Q: What does r2SCAN+rVV10 with HSE06 band edges give for a hexagonal TaB2(10-11) contact on hexagonal SrCuAs(10-10), coincidence cell 3 (remark: this method failed a lab check: a barrier's change between two metals on one substrate)?
A: The n-type Schottky barrier is 0.649 eV and the p-type Schottky barrier is -0.124 eV.

Task: estimate the r2SCAN+rVV10 with HSE06 band edges result for a HfSiS contact to single-layer α-In2Se3 (tetrahedral In down) (remark: this method failed a lab check: a barrier's change between two contacts, against spectra).
Answer: n-type Schottky barrier 0.662 eV and p-type Schottky barrier 0.876 eV

Q: What does r2SCAN+rVV10 give for P63mc Ru7B3(0001) on P-6m2 WC(11-20)?
A: The ideal work of separation (W_sep) is 5.17 J/m2, the smallest cross-interface atomic separation is 2.04 Å and the contact potential Vc is -0.122 eV.

Task: estimate the r2SCAN+rVV10 with HSE06 band edges result for the tetragonal CuAlS2(101)/rhombohedral BaSiF6(11-20) heterointerface.
Answer: ΔEv (CuAlS2 relative to BaSiF6) 5.55 eV and ΔEc (CuAlS2 relative to BaSiF6) -1.63 eV

Task: estimate the r2SCAN+rVV10 result for fcc Ag(110) deposited on triclinic Te3SeO8(001).
Answer: smallest cross-interface atomic separation 2.41 Å and interfacial dipole shift 0.640 eV

Q: What does r2SCAN+rVV10 with HSE06 band edges give for Fm-3m Ac(110) on P-4m2 Ga2AsP(100) [zincblende (110)], fit 4 (remark: this method failed a lab check: a barrier's change between two metals on one substrate)?
A: The n-type Schottky barrier is 0.893 eV and the p-type Schottky barrier is 0.866 eV.

Q: What does r2SCAN+rVV10 with HSE06 band edges give for the orthorhombic MoO3(100)/kesterite Cu2ZnSnS4(100) heterointerface?
A: The ΔEv (MoO3 relative to Cu2ZnSnS4) is -1.93 eV and the ΔEc (MoO3 relative to Cu2ZnSnS4) is -0.0588 eV.

Task: estimate the HSE06 result for chalcopyrite BeGeAs2.
Answer: theoretical band gap 1.30 eV

Task: estimate the r2SCAN+rVV10 result for orthorhombic PdS2(001) deposited on cubic NaCl(100).
Answer: ideal work of separation (W_sep) 0.347 J/m2, smallest cross-interface atomic separation 2.97 Å and interfacial dipole shift 0.250 eV

Task: estimate the r2SCAN+rVV10 with HSE06 band edges result for Ca(111) on Sc2O3(110) (bixbyite structure).
Answer: n-type Schottky barrier 1.06 eV

Task: estimate the r2SCAN+rVV10 with HSE06 band edges result for P63/mmc Sr(0001) on Fm-3m BaF2(111) (remark: this method failed a lab check: a barrier's change between two metals on one substrate).
Answer: n-type Schottky barrier 1.05 eV and p-type Schottky barrier 7.79 eV

Q: What does r2SCAN with HSE06 band edges give for TiGe2 deposited on Ga2AsSb(110) (remark: this method failed a lab check: a barrier's change between two contacts on one III–V crystal; this method failed a lab check: a barrier's change between two nitrides or other such compounds on Si or Ge)?
A: The n-type Schottky barrier is 0.0640 eV and the p-type Schottky barrier is 0.348 eV.

Q: What does r2SCAN+rVV10 give for tetragonal AgAlS2(101) deposited on cubic SrZrO3(110), coincidence cell 2?
A: The ideal work of separation (W_sep) is 1.63 J/m2, the smallest cross-interface atomic separation is 1.74 Å and the interfacial dipole shift is 2.08 eV.

Task: estimate the r2SCAN with HSE06 band edges result for Ag on GaAs(001) (remark: this method failed a lab check: a barrier's change between two contacts on one III–V crystal; this method failed a lab check: a barrier's change between two nitrides or other such compounds on Si or Ge).
Answer: n-type Schottky barrier 0.771 eV and p-type Schottky barrier 0.455 eV
Experimentally, Ag on GaAs has a Schottky barrier for electrons of 0.88 eV (300 K, vacuum cleaved, photoresponse) and a Schottky barrier for holes of 0.63 eV (thick diode, I-V).

Task: estimate the r2SCAN+rVV10 result for trigonal Ti3O(10-10) deposited on cubic BaTe(100).
Answer: smallest cross-interface atomic separation 2.68 Å and interfacial dipole shift 0.501 eV

Q: What does r2SCAN+rVV10 with HSE06 band edges give for a vertical HfSeS/ZrS2 heterostructure of monolayers (remark: this method failed a lab check: barrier for holes)?
A: The ΔEv (ZrS2 relative to HfSeS) is -0.847 eV.

Q: What does r2SCAN+rVV10 with HSE06 band edges give for Fm-3m TiN(100) on P-3m1 CaMg2As2(0001) (remark: this method failed a lab check: a barrier's change between two metals on one substrate)?
A: The n-type Schottky barrier is 0.817 eV and the p-type Schottky barrier is 1.03 eV.

Q: What does r2SCAN+rVV10 give for zinc-blende AlSb(111)B deposited on hexagonal MoSe2(0001)?
A: The ideal work of separation (W_sep) is 0.404 J/m2, the smallest cross-interface atomic separation is 2.51 Å and the interfacial dipole shift is 0.357 eV.

Q: What does r2SCAN with HSE06 band edges give for the Mn3Pd/ZrO2 interface (remark: a learned potential made the glass; doubtful)?
A: The p-type Schottky barrier is 3.56 eV.

Q: What does r2SCAN+rVV10 give for tetragonal CuInS2(110) deposited on tetragonal CuGaSe2(110)?
A: The ideal work of separation (W_sep) is 1.24 J/m2, the smallest cross-interface atomic separation is 2.26 Å and the interfacial dipole shift is -0.0317 eV.

Q: What does r2SCAN+rVV10 with HSE06 band edges give for the cubic ZnS(110)/tetragonal BaSrTi2O6(110) [perovskite (100)] heterointerface, coincidence cell 2?
A: The ΔEv (ZnS relative to BaSrTi2O6) is 1.71 eV and the ΔEc (ZnS relative to BaSrTi2O6) is 1.81 eV.

Q: What does r2SCAN+rVV10 with HSE06 band edges give for a hexagonal Zr5Si3(10-10) contact on rhombohedral MoS2(0001) (remark: this method failed a lab check: a barrier's change between two metals on one substrate)?
A: The n-type Schottky barrier is 0.526 eV and the p-type Schottky barrier is 0.885 eV.

Task: estimate the r2SCAN with hybrid band edges result for a Si0.8P0.2O2.1 gate dielectric on 4H-SiC (remark: a learned potential made the glass).
Answer: ΔEv (4H-SiC relative to Si0.8P0.2O2.1) 2.48 eV

Task: estimate the r2SCAN+rVV10 with HSE06 band edges result for the tetragonal MgF2(110)/tetragonal LaCuOS(001) heterointerface.
Answer: ΔEv (MgF2 relative to LaCuOS) -5.84 eV and ΔEc (MgF2 relative to LaCuOS) 0.938 eV